Simulation summary

| Formula | Symmetry | System | Theory | Total spin magnetic moment of the cell [Bohr magnetons] | Maximum site-projected spin moment [Bohr magnetons] |
|---|---|---|---|---|---|
| FeMgF4 | C2/c, No. 15 | Cl atom occupying a F lattice site (Cl_{F}) (next to 1 Fe and 2 Mg), substitution level 1/16 | r2SCAN+rVV10 | 16 | 3.719 |